Computed values

* GaY3S6 [Cmc2_1], free carriers (electrons): HSE06 + SOC Seebeck coefficient at 600 K (doping 1e+18 per cm³) -672 μV/K, Seebeck coefficient at 600 K (doping 1e+19 per cm³) -474 μV/K, Seebeck coefficient at 600 K (doping 1e+20 per cm³) -280 μV/K, Seebeck coefficient at 600 K (doping 1e+21 per cm³) -106 μV/K